Computed values

With r2SCAN+SOC, we obtain for the (110) AlMg4Pt5 surface (No. 123) (8.3-Å-thick slab) a density of states within about 0.2 eV of the Fermi energy of 0.341 states/eV per atom.
With HSE06, we obtain for Au6Ba2GaZn (No. 166) a density of states within about 0.2 eV of the Fermi energy of 0.380 states/eV per atom.
With optB88-vdW, we obtain for the (110) Cu4La3Ru2 surface (No. 12) (7.8-Å-thick slab) a density of states within about 0.2 eV of the Fermi energy of 0.560 states/eV per atom.
With LDA, we obtain for Mo5Nb4W (No. 123) a density of states within about 0.2 eV of the Fermi energy of 0.597 states/eV per atom.
Calculations on the (110) surface of YZrN2 (P4/mmm) (4.7 Å film) with TM yield a density of states within about 0.2 eV of the Fermi energy of 0.473 states/eV per atom.
Calculations on CoNi3Ru2 (No. 156) with r²SCAN yield a density of states within about 0.2 eV of the Fermi energy of 1.286 states/eV per atom, a spin polarisation near the Fermi level of -52.09 % and a highest spin magnetic moment among all atomic sites of 1.851 μ_B.
With HSE03, we obtain for AuMg4Pd5 (No. 123) a density of states within about 0.2 eV of the Fermi energy of 0.242 states/eV per atom.
Calculations on a (110)-oriented film of MoNb (thickness ≈ 9 Å, Ta substituted for the outermost Nb) with BEEF-vdW yield a density of states within about 0.2 eV of the Fermi energy of 0.943 states/eV per atom.